Computed values

Calculations on gaseous Fe(CO)3(OH2) (name: aquatricarbonyliron) with binary-encounter-Bethe (BEB) theory on Hartree-Fock orbitals with an ωB97M-V threshold (remark: not checked against measurements; Hartree-Fock's electronic state may differ from DFT's) yield an electron-impact total ionization cross section (TICS) at 8 eV of 0.221 Å², an electron-impact total ionization cross section (TICS) at 10 eV of 0.668 Å², an electron-impact total ionization cross section (TICS) at 12 eV of 1.10 Å², an electron-impact total ionization cross section (TICS) at 15 eV of 1.71 Å², an electron-impact total ionization cross section (TICS) at 20 eV of 3.42 Å² and an electron-impact total ionization cross section (TICS) at 30 eV of 7.28 Å². With binary-encounter-Bethe (BEB) theory on Hartree-Fock orbitals with an ωB97M-V threshold, we obtain for gaseous InH(OMe) (name: hydrido(methoxo)indium) (remark: not checked against measurements) an electron-impact total ionization cross section (TICS) at 8 eV of 0.00613 Å², an electron-impact total ionization cross section (TICS) at 10 eV of 0.296 Å², an electron-impact total ionization cross section (TICS) at 12 eV of 0.687 Å², an electron-impact total ionization cross section (TICS) at 15 eV of 1.64 Å², an electron-impact total ionization cross section (TICS) at 20 eV of 3.43 Å² and an electron-impact total ionization cross section (TICS) at 30 eV of 5.93 Å². Calculations on gaseous CuCp(NMe3) (name: (cyclopentadienyl)(trimethylamine)copper) with binary-encounter-Bethe (BEB) theory on Hartree-Fock orbitals with an ωB97M-V threshold (remark: not checked against measurements; its ionization threshold is unsure; Hartree-Fock's electronic state may differ from DFT's) yield an electron-impact total ionization cross section (TICS) at 8 eV of 0.652 Å², an electron-impact total ionization cross section (TICS) at 10 eV of 1.67 Å², an electron-impact total ionization cross section (TICS) at 12 eV of 2.57 Å², an electron-impact total ionization cross section (TICS) at 15 eV of 4.31 Å², an electron-impact total ionization cross section (TICS) at 20 eV of 8.60 Å² and an electron-impact total ionization cross section (TICS) at 30 eV of 15.7 Å². With binary-encounter-Bethe (BEB) theory on Hartree-Fock orbitals with an ωB97M-V threshold, we obtain for gaseous HfCl2(NMe2) (name: dichloro(dimethylamido)hafnium) (remark: not checked against measurements; Hartree-Fock's electronic state may differ from DFT's) an electron-impact total ionization cross section (TICS) at 8 eV of 0.184 Å², an electron-impact total ionization cross section (TICS) at 10 eV of 0.543 Å², an electron-impact total ionization cross section (TICS) at 12 eV of 1.05 Å², an electron-impact total ionization cross section (TICS) at 15 eV of 2.86 Å², an electron-impact total ionization cross section (TICS) at 20 eV of 6.94 Å² and an electron-impact total ionization cross section (TICS) at 30 eV of 12.5 Å². With binary-encounter-Bethe (BEB) theory on Hartree-Fock orbitals with an ωB97M-V threshold, we obtain for gaseous TiCl2(NEt2) (name: dichloro(diethylamido)titanium) (remark: not checked against measurements; Hartree-Fock's electronic state may differ from DFT's) an electron-impact total ionization cross section (TICS) at 8 eV of 0.0158 Å², an electron-impact total ionization cross section (TICS) at 10 eV of 0.215 Å², an electron-impact total ionization cross section (TICS) at 12 eV of 0.494 Å², an electron-impact total ionization cross section (TICS) at 15 eV of 2.38 Å², an electron-impact total ionization cross section (TICS) at 20 eV of 7.21 Å² and an electron-impact total ionization cross section (TICS) at 30 eV of 14.2 Å². Calculations on gaseous Al(NEt2)2 (name: bis(diethylamido)aluminium) with binary-encounter-Bethe (BEB) theory on Hartree-Fock orbitals with an ωB97M-V threshold (remark: not checked against measurements) yield an electron-impact total ionization cross section (TICS) at 8 eV of 0.310 Å², an electron-impact total ionization cross section (TICS) at 10 eV of 0.958 Å², an electron-impact total ionization cross section (TICS) at 12 eV of 1.89 Å², an electron-impact total ionization cross section (TICS) at 15 eV of 4.24 Å², an electron-impact total ionization cross section (TICS) at 20 eV of 10.4 Å² and an electron-impact total ionization cross section (TICS) at 30 eV of 19.6 Å². Calculations on gaseous SiH2(nBu) (name: butyldihydridosilicon) with binary-encounter-Bethe (BEB) theory on Hartree-Fock orbitals with an ωB97M-V threshold (remark: not checked against measurements) yield an electron-impact total ionization cross section (TICS) at 8 eV of 0.0480 Å², an electron-impact total ionization cross section (TICS) at 10 eV of 0.426 Å², an electron-impact total ionization cross section (TICS) at 12 eV of 0.787 Å², an electron-impact total ionization cross section (TICS) at 15 eV of 2.20 Å², an electron-impact total ionization cross section (TICS) at 20 eV of 5.54 Å² and an electron-impact total ionization cross section (TICS) at 30 eV of 10.4 Å². With binary-encounter-Bethe (BEB) theory on Hartree-Fock orbitals with an ωB97M-V threshold, we obtain for gaseous InMe(AsH3) (name: (arsine)(methyl)indium) (remark: not checked against measurements) an electron-impact total ionization cross section (TICS) at 8 eV of 0.297 Å², an electron-impact total ionization cross section (TICS) at 10 eV of 1.05 Å², an electron-impact total ionization cross section (TICS) at 12 eV of 1.95 Å², an electron-impact total ionization cross section (TICS) at 15 eV of 3.64 Å², an electron-impact total ionization cross section (TICS) at 20 eV of 6.71 Å² and an electron-impact total ionization cross section (TICS) at 30 eV of 10.3 Å². Calculations on gaseous Cr(acac)2 (name: bis(acetylacetonato)chromium) with binary-encounter-Bethe (BEB) theory on Hartree-Fock orbitals with an ωB97M-V threshold (remark: not checked against measurements; Hartree-Fock's electronic state may differ from DFT's) yield an electron-impact total ionization cross section (TICS) at 8 eV of 0.0501 Å², an electron-impact total ionization cross section (TICS) at 10 eV of 0.488 Å², an electron-impact total ionization cross section (TICS) at 12 eV of 1.25 Å², an electron-impact total ionization cross section (TICS) at 15 eV of 3.16 Å², an electron-impact total ionization cross section (TICS) at 20 eV of 8.88 Å² and an electron-impact total ionization cross section (TICS) at 30 eV of 18.5 Å². With binary-encounter-Bethe (BEB) theory on Hartree-Fock orbitals with an ωB97M-V threshold, we obtain for gaseous ZnCp (name: (cyclopentadienyl)zinc) (remark: not checked against measurements) an electron-impact total ionization cross section (TICS) at 8 eV of 0.0311 Å², an electron-impact total ionization cross section (TICS) at 10 eV of 0.886 Å², an electron-impact total ionization cross section (TICS) at 12 eV of 1.95 Å², an electron-impact total ionization cross section (TICS) at 15 eV of 3.30 Å², an electron-impact total ionization cross section (TICS) at 20 eV of 5.95 Å² and an electron-impact total ionization cross section (TICS) at 30 eV of 9.83 Å². With binary-encounter-Bethe (BEB) theory on Hartree-Fock orbitals with an ωB97M-V threshold, we obtain for gaseous HfCp(OMe) (name: (cyclopentadienyl)(methoxo)hafnium) (remark: not checked against measurements; Hartree-Fock's electronic state may differ from DFT's; spin-contaminated) an electron-impact total ionization cross section (TICS) at 8 eV of 0.875 Å², an electron-impact total ionization cross section (TICS) at 10 eV of 2.07 Å², an electron-impact total ionization cross section (TICS) at 12 eV of 3.50 Å², an electron-impact total ionization cross section (TICS) at 15 eV of 5.65 Å², an electron-impact total ionization cross section (TICS) at 20 eV of 9.64 Å² and an electron-impact total ionization cross section (TICS) at 30 eV of 15.3 Å². Calculations on gaseous Zr(MeCp) (name: (methylcyclopentadienyl)zirconium) with binary-encounter-Bethe (BEB) theory on Hartree-Fock orbitals with an ωB97M-V threshold (remark: not checked against measurements; Hartree-Fock's electronic state may differ from DFT's; a ground state's spin is unsure) yield an electron-impact total ionization cross section (TICS) at 8 eV of 1.82 Å², an electron-impact total ionization cross section (TICS) at 10 eV of 3.35 Å², an electron-impact total ionization cross section (TICS) at 12 eV of 5.02 Å², an electron-impact total ionization cross section (TICS) at 15 eV of 7.06 Å², an electron-impact total ionization cross section (TICS) at 20 eV of 10.6 Å² and an electron-impact total ionization cross section (TICS) at 30 eV of 15.5 Å². Calculations on gaseous BMe(OiPr) (name: isopropoxo(methyl)boron) with binary-encounter-Bethe (BEB) theory on Hartree-Fock orbitals with an ωB97M-V threshold (remark: not checked against measurements) yield an electron-impact total ionization cross section (TICS) at 8 eV of 0.155 Å², an electron-impact total ionization cross section (TICS) at 10 eV of 0.474 Å², an electron-impact total ionization cross section (TICS) at 12 eV of 0.741 Å², an electron-impact total ionization cross section (TICS) at 15 eV of 1.51 Å², an electron-impact total ionization cross section (TICS) at 20 eV of 4.44 Å² and an electron-impact total ionization cross section (TICS) at 30 eV of 9.01 Å². Calculations on gaseous AlCl2(AsH3) (name: (arsine)dichloroaluminium) with binary-encounter-Bethe (BEB) theory on Hartree-Fock orbitals with an ωB97M-V threshold (remark: not checked against measurements) yield an electron-impact total ionization cross section (TICS) at 8 eV of 0.149 Å², an electron-impact total ionization cross section (TICS) at 10 eV of 0.602 Å², an electron-impact total ionization cross section (TICS) at 12 eV of 1.04 Å², an electron-impact total ionization cross section (TICS) at 15 eV of 2.88 Å², an electron-impact total ionization cross section (TICS) at 20 eV of 6.59 Å² and an electron-impact total ionization cross section (TICS) at 30 eV of 11.1 Å². Calculations on gaseous AlH(NEtMe) (name: (ethylmethylamido)hydridoaluminium) with binary-encounter-Bethe (BEB) theory on Hartree-Fock orbitals with an ωB97M-V threshold (remark: not checked against measurements) yield an electron-impact total ionization cross section (TICS) at 8 eV of 0.194 Å², an electron-impact total ionization cross section (TICS) at 10 eV of 0.747 Å², an electron-impact total ionization cross section (TICS) at 12 eV of 1.43 Å², an electron-impact total ionization cross section (TICS) at 15 eV of 2.85 Å², an electron-impact total ionization cross section (TICS) at 20 eV of 5.92 Å² and an electron-impact total ionization cross section (TICS) at 30 eV of 10.2 Å². With binary-encounter-Bethe (BEB) theory on Hartree-Fock orbitals with an ωB97M-V threshold, we obtain for gaseous Mg(OEt) (name: ethoxomagnesium) (remark: not checked against measurements) an electron-impact total ionization cross section (TICS) at 8 eV of 0.211 Å², an electron-impact total ionization cross section (TICS) at 10 eV of 0.798 Å², an electron-impact total ionization cross section (TICS) at 12 eV of 1.51 Å², an electron-impact total ionization cross section (TICS) at 15 eV of 2.68 Å², an electron-impact total ionization cross section (TICS) at 20 eV of 4.87 Å² and an electron-impact total ionization cross section (TICS) at 30 eV of 7.75 Å².